Ba4CuAgIn2O8 (I4/mmm, no. 139); SOGGA; calculated energy band gap: 0.0 eV
bcc argon (Im-3m, no. 229); rMS-RPBEl (remark: doubtful); harmonic mean of the directional hole effective masses: 4.074 m₀
RbPbIBr2 (Cmc21, no. 36); revTPSS (remark: doubtful); harmonic mean of the directional hole effective masses: 0.855 m₀
Cs3SO4Cl (P-43m); r²SCAN+rVV10 (remark: doubtful); harmonic mean of the directional hole effective masses: 5.018 m₀
diiron boride (Fe2B) (I4/mcm, no. 140), at 1.5 GPa; DFT (LDA); magnetization M: 1.0 μB/atom; vs experiment: Fe2B (CuAl2 type, I4/mcm) at ambient pressure: saturation moment per atom = 1.27 μB
SrNiCuSi (R3m, no. 160); DFT-HSE06; DOS near E_F (about ±0.2 eV): 0.335 states/eV per atom; average v_F: 7.576 10⁵ m/s
Ba2NbMoO6 (Fm-3m, no. 225), at 10 GPa; DFT-PBEsol (remark: not the ground state); lattice parameter a: 7.956 Å; crystallographic density D_x: 7.378 g/cm3; ⟨d_NN⟩: 2.151 Å
double perovskite BYNO, +0.8% biaxial strain in the (001) plane; PET-OMAD-S (machine-learned potential); softest optical mode frequency at q = 0 (negative if unstable): -89.47 cm⁻¹
C12H16Cl4N2O6Pt (P-1, no. 2), at 8 GPa; rVV10 (remark: doubtful: the cell isn't fully relaxed); softest optical mode frequency at q = 0 (negative if unstable): 63.92 cm⁻¹
PtCo2PdNi4 (Pmmm, no. 47), -1% uniaxial strain along [100]; PBEsol+SOC; DOS near E_F (about ±0.2 eV): 1.437 states/eV per atom; maximum local spin moment: 1.768 Bohr magnetons; maximum on-site orbital magnetic moment (absolute value): 0.105 Bohr magnetons
Ti3VCrN5 (R3m, no. 160); DFT-PBEsol; magnetization M: 0.2 μB/atom
ReIr3 (P63/mmc); DFT-HSE06; formation energy per atom: -0.2 eV per atom